Calculated properties

1. amorphous Si3N4 with 4.3×10¹⁴ cm⁻² NH2 and 4.3×10¹⁴ cm⁻² NH, reaction [C7H5O2]* + HfCl4 → Cl* + [C7H5O2]HfCl3 at a full inhibitor layer of benzoic acid (bound by PhCOOH + NH2* → C7H5O2* + NH3; 4.3 per nm²), less one molecule per cell,, at a gas pressure of 10 Pa, in a 1.16 nm² simulation cell: transition-state theory on HSE06-D3(BJ)//r2SCAN+rVV10 (remark: not checked against measurements; its edge-sharing tetrahedra may be unusually reactive; one patch of a glass that a learned potential made; the slab has a lower form; with estimated vibrations) log10 of the net rate per site in s⁻¹ at 150 °C, for this reaction in the absence of competing ones -15.1, log10 of the net rate per site in s⁻¹ at 250 °C, for this reaction in the absence of competing ones -12.6, log10 of the net rate per site in s⁻¹ at 350 °C, for this reaction in the absence of competing ones -10.8
2. methylated amorphous SiO2 (a model of SiOCH), with 2.8 Si-CH3 and 1.4 OH per nm², carrying the product of O-H* + Ru(C6H6)(chd) → O-Ru(C6H6)(chd·H)*, reaction Ru(C6H6)(chd·H)* + H2 → RuH(C6H6)(chd·H)* + H* (with that H on an atom that held the fragment), at a gas pressure of 10 Pa, in a 1.45 nm² simulation cell: transition-state theory on r2SCAN+rVV10 (remark: not checked against measurements; a by-product's leaving isn't counted; a lower path may exist; a product has no bond to the surface, and might desorb; one patch of a glass that a learned potential made; other bonds change too; the product can fall back, so it assumes a further step that takes 1 s; the slab may have a lower form; with estimated vibrations) log10 of the net rate per site in s⁻¹ at 150 °C, for this reaction in the absence of competing ones -12.5, log10 of the net rate per site in s⁻¹ at 250 °C, for this reaction in the absence of competing ones -9.6, log10 of the net rate per site in s⁻¹ at 350 °C, for this reaction in the absence of competing ones -8.1, log10 of the net rate per site in s⁻¹ at 450 °C, for this reaction in the absence of competing ones -8.4
3. amorphous Al2O3 with 7.2 OH per nm², reaction C11H19O2* + H* → Hthd at a full inhibitor layer of 2,2,6,6-tetramethyl-3,5-heptanedione (enol) (bound by Hthd + OH* → C11H19O2* + H2O; 1.8 per nm²), 1.11 nm² cell: transition-state theory on rev-vdW-DF2//r2SCAN+rVV10 (remark: r2SCAN+rVV10 missed its lab check on layers' densities and losses; crowded by its periodic images; one patch of a glass that a learned potential made; the slab has a lower form) log10 of the net rate per site in s⁻¹ at 150 °C, for this reaction in the absence of competing ones -11.5, log10 of the net rate per site in s⁻¹ at 250 °C, for this reaction in the absence of competing ones -5.7, log10 of the net rate per site in s⁻¹ at 350 °C, for this reaction in the absence of competing ones -1.8, log10 of the net rate per site in s⁻¹ at 450 °C, for this reaction in the absence of competing ones 1.0
4. a-HfO2 slab with 6.7 surface OH per nm², reaction O-H* + HfCp2Cl2 → O-Hf(C5H5)2Cl* + HCl (HfCp2Cl2 = dichlorobis(cyclopentadienyl)hafnium) at a full inhibitor layer of acetic acid (bound by AcOH + OH* → C2H3O2* + H2O; 6.7 per nm²), less one molecule per cell,, at a gas pressure of 10 Pa, in a 1.19 nm² simulation cell: transition-state theory on HSE06-D3(BJ)//r2SCAN+rVV10 (remark: not checked against measurements; a lower path may exist; a surface atom is drawn up, over an unknown barrier; an unconfirmed saddle; one patch of a glass that a learned potential made; with estimated vibrations) log10 of the net rate per site in s⁻¹ at 150 °C, for this reaction in the absence of competing ones -17.2, log10 of the net rate per site in s⁻¹ at 250 °C, for this reaction in the absence of competing ones -14.0, log10 of the net rate per site in s⁻¹ at 350 °C, for this reaction in the absence of competing ones -11.8
5. clean Cu(111), reaction [C6H13S]* + HfCp(NMe2)3 → NMe2* + [C6H13S]Hf(C5H5)(NMe2)2 (HfCp(NMe2)3 = (cyclopentadienyl)tris(dimethylamido)hafnium) at a full inhibitor layer of hexanethiol (bound by HexSH → C6H13S* + ½ H2; 6.1 per nm²), at a gas pressure of 10 Pa, in a 1.48 nm² simulation cell: transition-state theory on rev-vdW-DF2//r2SCAN+rVV10 (remark: not checked against measurements; a structure isn't fully relaxed; a surface atom is drawn up, over an unknown barrier; from a constrained structure, not a true saddle; the final products' energy is unknown; with estimated vibrations) log10 of the net rate per site in s⁻¹ at 150 °C, for this reaction in the absence of competing ones -38.4, log10 of the net rate per site in s⁻¹ at 250 °C, for this reaction in the absence of competing ones -31.6, log10 of the net rate per site in s⁻¹ at 350 °C, for this reaction in the absence of competing ones -26.9
6. clean W(110), reaction Mo(MeCp)(CO)2(NO) → O* + C8H7MoNO2* (Mo(MeCp)(CO)2(NO) = dicarbonyl(methylcyclopentadienyl)(nitrosyl)molybdenum) at a full inhibitor layer of butanethiol (bound by BuSH → C4H9* + S* + ½ H2; 2.7 per nm²), less one molecule per cell,, at a gas pressure of 10 Pa, in a 1.48 nm² simulation cell: transition-state theory on optB88-vdW//r2SCAN+rVV10 (remark: not checked against measurements; an upper limit; other bonds change too; with estimated vibrations) log10 of the net rate per site in s⁻¹ at 150 °C, for this reaction in the absence of competing ones 4.2, log10 of the net rate per site in s⁻¹ at 250 °C, for this reaction in the absence of competing ones 4.2, log10 of the net rate per site in s⁻¹ at 350 °C, for this reaction in the absence of competing ones 4.1
7. clean Ru(0001), reaction Ru(chd)(CO)3 → C9H7O3Ru* + H* (by C-H scission; Ru(chd)(CO)3 = tricarbonyl(1,3-cyclohexadiene)ruthenium) at a full inhibitor layer of acetylacetone (enol) (bound by Hacac → C5H7O2* + ½ H2; 2.5 per nm²), less one molecule per cell,, at a gas pressure of 10 Pa, in a 1.57 nm² simulation cell: transition-state theory on rev-vdW-DF2//r2SCAN+rVV10 (remark: not checked against measurements; assumes that the H is carried off; with estimated vibrations) log10 of the net rate per site in s⁻¹ at 150 °C, for this reaction in the absence of competing ones -1.0, log10 of the net rate per site in s⁻¹ at 250 °C, for this reaction in the absence of competing ones 1.7, log10 of the net rate per site in s⁻¹ at 350 °C, for this reaction in the absence of competing ones 3.4
8. bare TiN(100) surface, reaction Ru(EtCp)(dmpd) → Ru(EtCp)* + dmpd* (Ru(EtCp)(dmpd) = (2,4-dimethylpentadienyl)(ethylcyclopentadienyl)ruthenium) at a full inhibitor layer of butanethiol (bound by BuSH → C4H9S* + ½ H2; 5.6 per nm²), less one molecule per cell,, at a gas pressure of 10 Pa, in a 1.78 nm² simulation cell: transition-state theory on optB88-vdW//r2SCAN+rVV10 (remark: not checked against measurements; from a constrained structure, not a true saddle; its electronic state is in doubt; the final products' energy is unknown; the inhibitors move aside, over an unknown barrier; the reference layer relaxed to a lower form; with estimated vibrations) log10 of the net rate per site in s⁻¹ at 150 °C, for this reaction in the absence of competing ones -95.0, log10 of the net rate per site in s⁻¹ at 250 °C, for this reaction in the absence of competing ones -77.1, log10 of the net rate per site in s⁻¹ at 350 °C, for this reaction in the absence of competing ones -65.0
9. clean Mo(110), reaction MoO2Cl2 → MoO2Cl2* (between the inhibitors) at a full inhibitor layer of C6H6 (bound by C6H6 → C6H5* + ½ H2; 2.6 per nm²), at a gas pressure of 10 Pa, in a 1.54 nm² simulation cell: transition-state theory on r2SCAN+rVV10 (remark: not checked against measurements; from a constrained structure, not a true saddle; the inhibitors move aside, over an unknown barrier; the product can fall back, so it assumes a further step that takes 1 s; the top may be a constrained point on the way into the layer; with estimated vibrations) log10 of the net rate per site in s⁻¹ at 250 °C, for this reaction in the absence of competing ones 4.2, log10 of the net rate per site in s⁻¹ at 400 °C, for this reaction in the absence of competing ones 1.5, log10 of the net rate per site in s⁻¹ at 550 °C, for this reaction in the absence of competing ones -1.4